Computed values

DFT-r2SCAN predicts that P at the Σ9 (221)[1-10] symmetric tilt grain boundary in fcc Cu (substituting on the most compressed Cu site, one solute atom per 0.77 nm²) (remark: this method missed its lab check) has a segregation energy from a substitutional site in bulk Cu (negative if bound) of 0.08 eV.